Simulation summary

With DFT (PBE), we obtain for a (110) slab of silicon(IV) oxide (≈12-Å-thick layer) a calculated E_g (direct) of 3.877 eV.
Calculations on the (112̄0) face of HgZnSeTe (P3m1) (slab thickness = 12.9 Å) with DFT (PBEsol) yield a calculated E_g (direct) of 0.663 eV.